DFT results

DFT-r2SCAN predicts that Co2FeMn in #123 has a 3d-projected local density of states at the Fermi level per eV per manganese atom of 0.39, a 3d-projected local density of states at the Fermi level per eV per iron atom of 0.055 and a 3d-projected local density of states at the Fermi level per eV per cobalt atom of 0.30.

DFT-r2SCAN predicts that Ga5Cu6Sr3 in #71 has a 4d-projected local density of states at the Fermi level per eV per strontium atom of 0.41, a 3d-projected local density of states at the Fermi level per eV per copper atom of 0.11, a 4s-projected local density of states at the Fermi level per eV per gallium atom of 0.047 and a 4p-projected local density of states at the Fermi level per eV per gallium atom of 0.56.

DFT-r2SCAN gives AlMnRh2 in #123 a 4d-projected local density of states at the Fermi level per eV per rhodium atom of 0.46, a 3d-projected local density of states at the Fermi level per eV per manganese atom of 0.50 and a 3p-projected local density of states at the Fermi level per eV per aluminum atom of 0.13.

r²SCAN+rVV10 predicts that ZrMnSe4 in #12 has a 3d-projected local density of states at the Fermi level per eV per manganese atom of 0.18, a 4d-projected local density of states at the Fermi level per eV per zirconium atom of 0.090 and a 4p-projected local density of states at the Fermi level per eV per selenium atom of 0.26.

r²SCAN+rVV10 predicts that HgCs2TeBr6 in #225 has a 5d-projected local density of states at the Fermi level per eV per mercury atom of 0.001, a 5s-projected local density of states at the Fermi level per eV per tellurium atom of 0.00, a 5p-projected local density of states at the Fermi level per eV per tellurium atom of 0.17 and a 4p-projected local density of states at the Fermi level per eV per bromine atom of 0.018.

DFT-r2SCAN gives AlHfNi2 in #194 a 3d-projected local density of states at the Fermi level per eV per nickel atom of 0.35, a 5d-projected local density of states at the Fermi level per eV per hafnium atom of 0.75 and a 3p-projected local density of states at the Fermi level per eV per aluminum atom of 0.63.

DFT-r2SCAN gives Nb7Te6 in #2 a 4d-projected local density of states at the Fermi level per eV per niobium atom of 0.64, a 5s-projected local density of states at the Fermi level per eV per tellurium atom of 0.008 and a 5p-projected local density of states at the Fermi level per eV per tellurium atom of 0.15.

DFT-r2SCAN predicts that LaPt6Ge3Si in P-6m2 has a 5d-projected local density of states at the Fermi level per eV per lanthanum atom of 0.29, a 4f-projected local density of states at the Fermi level per eV per lanthanum atom of 0.037, a 5d-projected local density of states at the Fermi level per eV per platinum atom of 0.20, a 4s-projected local density of states at the Fermi level per eV per germanium atom of 0.040, a 4p-projected local density of states at the Fermi level per eV per germanium atom of 0.15 and a 3p-projected local density of states at the Fermi level per eV per silicon atom of 0.25.

DFT-r2SCAN predicts that MnRh2Ge in #123 has a 4d-projected local density of states at the Fermi level per eV per rhodium atom of 0.39, a 3d-projected local density of states at the Fermi level per eV per manganese atom of 0.19, a 4s-projected local density of states at the Fermi level per eV per germanium atom of 0.11 and a 4p-projected local density of states at the Fermi level per eV per germanium atom of 0.14.

DFT-r2SCAN gives LaPaS3 in Pnma a 5d-projected local density of states at the Fermi level per eV per lanthanum atom of 0.021, a 4f-projected local density of states at the Fermi level per eV per lanthanum atom of 0.010, a 6d-projected local density of states at the Fermi level per eV per protactinium atom of 0.028, a 5f-projected local density of states at the Fermi level per eV per protactinium atom of 0.54 and a 3p-projected local density of states at the Fermi level per eV per sulfur atom of 0.006.

r²SCAN+rVV10 predicts that ZrCuBa2S5 in #36 has a 5d-projected local density of states at the Fermi level per eV per barium atom of 0.049, a 3d-projected local density of states at the Fermi level per eV per copper atom of 0.98, a 4d-projected local density of states at the Fermi level per eV per zirconium atom of 0.092 and a 3p-projected local density of states at the Fermi level per eV per sulfur atom of 0.46.

DFT-r2SCAN predicts that La2Mg4RuPd in Amm2 has a 5d-projected local density of states at the Fermi level per eV per lanthanum atom of 1.00, a 4f-projected local density of states at the Fermi level per eV per lanthanum atom of 0.11, a 4d-projected local density of states at the Fermi level per eV per ruthenium atom of 0.60 and a 4d-projected local density of states at the Fermi level per eV per palladium atom of 0.12.

DFT-r2SCAN gives Y3Rh5B2 in P4/mbm a 4d-projected local density of states at the Fermi level per eV per yttrium atom of 0.32, a 4d-projected local density of states at the Fermi level per eV per rhodium atom of 0.28 and a 2p-projected local density of states at the Fermi level per eV per boron atom of 0.24.

r²SCAN+rVV10 predicts that SbTe2Se6 in #12 has a 5s-projected local density of states at the Fermi level per eV per antimony atom of 0.40, a 5p-projected local density of states at the Fermi level per eV per antimony atom of 0.028, a 5s-projected local density of states at the Fermi level per eV per tellurium atom of 0.033, a 5p-projected local density of states at the Fermi level per eV per tellurium atom of 0.030 and a 4p-projected local density of states at the Fermi level per eV per selenium atom of 0.33.

DFT-r2SCAN predicts that Mn5Ba2Ge4 in #12 has a 5d-projected local density of states at the Fermi level per eV per barium atom of 0.19, a 3d-projected local density of states at the Fermi level per eV per manganese atom of 0.38, a 4s-projected local density of states at the Fermi level per eV per germanium atom of 0.013 and a 4p-projected local density of states at the Fermi level per eV per germanium atom of 0.33.

DFT-r2SCAN gives Ni9TaSi2 in #123 a 5d-projected local density of states at the Fermi level per eV per tantalum atom of 0.19, a 3d-projected local density of states at the Fermi level per eV per nickel atom of 0.30 and a 3p-projected local density of states at the Fermi level per eV per silicon atom of 0.30.

r²SCAN+rVV10 gives Ag2TaF8 in C2/m a 4d-projected local density of states at the Fermi level per eV per silver atom of 0.41, a 5d-projected local density of states at the Fermi level per eV per tantalum atom of 0.004 and a 2p-projected local density of states at the Fermi level per eV per fluorine atom of 0.044.

DFT-r2SCAN gives Zn3Pt4Ta in #123 a 5d-projected local density of states at the Fermi level per eV per tantalum atom of 0.77, a 5d-projected local density of states at the Fermi level per eV per platinum atom of 0.18 and a 3d-projected local density of states at the Fermi level per eV per zinc atom of 0.008.

DFT-r2SCAN predicts that Sr10Si6F in #121 has a 4d-projected local density of states at the Fermi level per eV per strontium atom of 0.28, a 3p-projected local density of states at the Fermi level per eV per silicon atom of 0.63 and a 2p-projected local density of states at the Fermi level per eV per fluorine atom of 0.006.

DFT-r2SCAN predicts that Zn3Ca2 in #63 has a 3d-projected local density of states at the Fermi level per eV per calcium atom of 0.74 and a 3d-projected local density of states at the Fermi level per eV per zinc atom of 0.006.

DFT-r2SCAN predicts that La3CoSn in P-1 has a 5d-projected local density of states at the Fermi level per eV per lanthanum atom of 0.74, a 4f-projected local density of states at the Fermi level per eV per lanthanum atom of 0.082, a 3d-projected local density of states at the Fermi level per eV per cobalt atom of 0.64, a 5s-projected local density of states at the Fermi level per eV per tin atom of 0.017 and a 5p-projected local density of states at the Fermi level per eV per tin atom of 0.37.

DFT-r2SCAN gives NpPuN3 in C2/m a 6d-projected local density of states at the Fermi level per eV per neptunium atom of 0.092, a 5f-projected local density of states at the Fermi level per eV per neptunium atom of 0.55, a 6d-projected local density of states at the Fermi level per eV per plutonium atom of 0.094, a 5f-projected local density of states at the Fermi level per eV per plutonium atom of 1.26 and a 2p-projected local density of states at the Fermi level per eV per nitrogen atom of 0.034.

DFT-r2SCAN gives Sc4CSe2S in #10 a 3d-projected local density of states at the Fermi level per eV per scandium atom of 0.59, a 2p-projected local density of states at the Fermi level per eV per carbon atom of 0.054, a 4p-projected local density of states at the Fermi level per eV per selenium atom of 0.070 and a 3p-projected local density of states at the Fermi level per eV per sulfur atom of 0.038.

DFT-r2SCAN gives Zn5Ni2 in #127 a 3d-projected local density of states at the Fermi level per eV per nickel atom of 0.55 and a 3d-projected local density of states at the Fermi level per eV per zinc atom of 0.007.

DFT-r2SCAN gives β-erbium dihydride in #225 a 5d-projected local density of states at the Fermi level per eV per erbium atom of 0.54 and a 1s-projected local density of states at the Fermi level per eV per hydrogen atom of 0.005.

DFT-r2SCAN gives Pt2Pd4La3Si6 in #99 a 5d-projected local density of states at the Fermi level per eV per lanthanum atom of 0.72, a 4f-projected local density of states at the Fermi level per eV per lanthanum atom of 0.086, a 4d-projected local density of states at the Fermi level per eV per palladium atom of 0.31, a 5d-projected local density of states at the Fermi level per eV per platinum atom of 0.18 and a 3p-projected local density of states at the Fermi level per eV per silicon atom of 0.44.

DFT-r2SCAN gives Pt3Ge in #12 a 5d-projected local density of states at the Fermi level per eV per platinum atom of 0.19, a 4s-projected local density of states at the Fermi level per eV per germanium atom of 0.036 and a 4p-projected local density of states at the Fermi level per eV per germanium atom of 0.055.

DFT-r2SCAN predicts that BiPt4Sr2Sb3 in #115 has a 4d-projected local density of states at the Fermi level per eV per strontium atom of 0.32, a 5d-projected local density of states at the Fermi level per eV per platinum atom of 0.29, a 6s-projected local density of states at the Fermi level per eV per bismuth atom of 0.033, a 6p-projected local density of states at the Fermi level per eV per bismuth atom of 0.37, a 5s-projected local density of states at the Fermi level per eV per antimony atom of 0.055 and a 5p-projected local density of states at the Fermi level per eV per antimony atom of 0.39.

DFT-r2SCAN predicts that CaLaPd2In4 in Amm2 has a 3d-projected local density of states at the Fermi level per eV per calcium atom of 0.30, a 5d-projected local density of states at the Fermi level per eV per lanthanum atom of 0.80, a 4f-projected local density of states at the Fermi level per eV per lanthanum atom of 0.075, a 4d-projected local density of states at the Fermi level per eV per palladium atom of 0.13, a 5s-projected local density of states at the Fermi level per eV per indium atom of 0.064 and a 5p-projected local density of states at the Fermi level per eV per indium atom of 0.39.

DFT-r2SCAN gives Ru4TaSc3 in #139 a 3d-projected local density of states at the Fermi level per eV per scandium atom of 0.29, a 5d-projected local density of states at the Fermi level per eV per tantalum atom of 0.42 and a 4d-projected local density of states at the Fermi level per eV per ruthenium atom of 0.27.

DFT-r2SCAN predicts that CuAu3 in Pm-3m has a 3d-projected local density of states at the Fermi level per eV per copper atom of 0.064 and a 5d-projected local density of states at the Fermi level per eV per gold atom of 0.097.

DFT-r2SCAN gives Zn11MgY in #12 a 4d-projected local density of states at the Fermi level per eV per yttrium atom of 0.58 and a 3d-projected local density of states at the Fermi level per eV per zinc atom of 0.005.